When a sheet of NbSnPtSe5S is calculated with SCAN (remark: doubtful), the density of states within about 0.4 eV of the Fermi energy is 0.380 states/eV per atom.
When Ga substituting for Si (site 1 of 4) in TiNbSi4 (Pmma) (12.5% Ga) is calculated with PW91 (remark: doubtful: the average over energy may be far from the value at the Fermi level itself, and can even change the other way), the density of states within about 0.4 eV of the Fermi energy is 0.316 states/eV per atom.
When Sn replacing Al (next to 8 Al and 4 Nb) in TiNbAl6 (P4/mmm, no. 123) (substitution level 1/24) is calculated with DFT-r2SCAN, the density of states within about 0.4 eV of the Fermi energy is 0.278 states/eV per atom.
We ran DFT (LDA) on Se replacing C (site 3 of 3) in Zr4MoC5 (R-3m, no. 166) (6.67% Se substitution) and found that its density of states within about 0.4 eV of the Fermi energy is 0.177 states/eV per atom.
We ran DFT-PBE on TiVO4 (Pc, no. 7) and found that its density of states within about 0.4 eV of the Fermi energy is 0.339 states/eV per atom, its degree of spin polarisation around E_F is 89.48 % and its max. atomic spin moment m_s is 0.743 Bohr magnetons.
When C replacing N (next to 4 Cr and 2 Ti) in ordered Zr0.5Ti1.5CrN3 (P2/m, no. 10) (16.7% C substitution) is calculated with LAK, the density of states within about 0.4 eV of the Fermi energy is 0.307 states/eV per atom, the degree of spin polarisation around E_F is -17.85 %, the total spin moment m_s of the cell is 4.205 Bohr magnetons and the max. atomic spin moment m_s is 2.475 Bohr magnetons.
When In replacing Zn in B2 LaZn (substitution level 1/16) is calculated with vdW-DF2, the density of states within about 0.4 eV of the Fermi energy is 0.946 states/eV per atom.
We ran DFT-r2SCAN on C replacing N in V3GeN (Cmcm, no. 63) (substitution level 1/6) and found that its density of states within about 0.4 eV of the Fermi energy is 0.713 states/eV per atom.
When a neutral S vacancy in Zr2CS MAX phase (P63/mmc) (32-atom cell) is calculated with DFT (LDA), the density of states within about 0.4 eV of the Fermi energy is 0.286 states/eV per atom.
When neutral Pb on the Pt site (site 3 of 4) in Pt10HgPbSi2 (Pmmm, no. 47) (28-atom host supercell) is calculated with DFT-PBEsol, the density of states within about 0.4 eV of the Fermi energy is 0.294 states/eV per atom.
We ran DFT-PBE on TaNb5As3P3 (Cm, no. 8) and found that its density of states within about 0.4 eV of the Fermi energy is 0.261 states/eV per atom.
When HfNb3C2N2 (P-6m2) is calculated with DFT-PBE, the density of states within about 0.4 eV of the Fermi energy is 0.369 states/eV per atom.
When CuO (P42/mmc, no. 131) is calculated with LDA (VWN), the density of states within about 0.4 eV of the Fermi energy is 0.581 states/eV per atom.
When ordered Ta0.5Nb0.5S0.5Se1.5 (P3m1, no. 156) is calculated with PBE+D3(BJ) (remark: doubtful), the density of states within about 0.4 eV of the Fermi energy is 0.678 states/eV per atom.
Measurements on CuCr2Se4 (Fd-3m) find an ordered moment of 2.8079 μB (spinel, for Cr, 4.2 K, B site). We ran DFT-PBE on CuCr2Se4 (Fd-3m) and found that its density of states within about 0.4 eV of the Fermi energy is 0.362 states/eV per atom, its degree of spin polarisation around E_F is 63.82 % and its max. atomic spin moment m_s is 2.840 Bohr magnetons.
We ran DFT-PBEsol on TiCr2Mo3N6 (P-31m) and found that its density of states within about 0.4 eV of the Fermi energy is 0.530 states/eV per atom, its degree of spin polarisation around E_F is 16.92 % and its max. atomic spin moment m_s is 0.921 Bohr magnetons.
We ran DFT-PBEsol on a neutral Ni monovacancy (next to 8 Co, 2 Mn and 2 Ni) in MnCo4Ni3 (P-4m2, no. 115) (32-atom host supercell) and found that its density of states within about 0.4 eV of the Fermi energy is 1.260 states/eV per atom, its degree of spin polarisation around E_F is -29.28 %, its total spin moment m_s of the cell is 43.29 Bohr magnetons and its max. atomic spin moment m_s is 2.771 Bohr magnetons.
We ran DFT (LDA) on As substituting for Ge (site 2 of 3) in Si5C2Ge3 (Cm) (1 in 9) and found that its density of states within about 0.4 eV of the Fermi energy is 0.122 states/eV per atom.
We ran DFT-r2SCAN on Pt2PdNiSi4 (Pm, no. 6) and found that its density of states within about 0.4 eV of the Fermi energy is 0.272 states/eV per atom.
We ran DFT-PBE on Pd5In3 (Pbam, no. 55) and found that its density of states within about 0.4 eV of the Fermi energy is 0.345 states/eV per atom.
When neutral C on the Si site in MoSiC2 (P-4m2, no. 115) (+1% biaxial strain in the (001) plane of the ordered structure, 32-atom supercell) is calculated with DFT-PBE, the density of states within about 0.4 eV of the Fermi energy is 0.486 states/eV per atom.
When a neutral C monovacancy in Nb2CAs MAX phase (32-atom host supercell) is calculated with DFT-r2SCAN, the density of states within about 0.4 eV of the Fermi energy is 0.333 states/eV per atom.
We ran DFT (LDA) on a neutral N interstitial in Zr4CN3 (C2/m) (32-atom cell) and found that its density of states within about 0.4 eV of the Fermi energy is 0.254 states/eV per atom.
When Pb replacing Sb in A15 Ti3Sb (substitution level 1/8) is calculated with SCAN, the density of states within about 0.4 eV of the Fermi energy is 1.361 states/eV per atom.
We ran PBEsol+SOC on vanadium replacing Ti in ZrTiInC (P-6m2, no. 187) (25% V substitution) and found that its density of states within about 0.4 eV of the Fermi energy is 0.416 states/eV per atom.
When N replacing B in LuNi2B2C (I4/mmm, no. 139) (10% N substitution) is calculated with DFT-PBE (remark: doubtful: the average over energy may be far from the value at the Fermi level itself, and can even change the other way), the density of states within about 0.4 eV of the Fermi energy is 0.431 states/eV per atom.
We ran DFT-r2SCAN on a neutral Si monovacancy (site 2 of 3) in TaSi3C4 (P3m1, no. 156) (32-atom host supercell) and found that its density of states within about 0.4 eV of the Fermi energy is 0.221 states/eV per atom.
When tetragonal BaFe2As2 is calculated with LAK (remark: doubtful), the density of states within about 0.4 eV of the Fermi energy is 0.697 states/eV per atom.
When a neutral Zr monovacancy in ordered Hf0.5Zr0.5N (P-6m2, no. 187) (36-atom host supercell) is calculated with DFT (LDA), the density of states within about 0.4 eV of the Fermi energy is 0.261 states/eV per atom.
When Cl replacing S (site 1 of 6) in Mo3ReS6Se2 (Cm, no. 8) (8.33% Cl substitution) is calculated with PBE+D3(BJ), the density of states within about 0.4 eV of the Fermi energy is 0.178 states/eV per atom.
When Zr2VN3 (P-3m1, no. 164) is calculated with WC, the density of states within about 0.4 eV of the Fermi energy is 0.534 states/eV per atom, the degree of spin polarisation around E_F is 12.08 % and the max. atomic spin moment m_s is 0.399 Bohr magnetons.
We ran PBEsol+SOC on W and found that its density of states within about 0.4 eV of the Fermi energy is 0.463 states/eV per atom.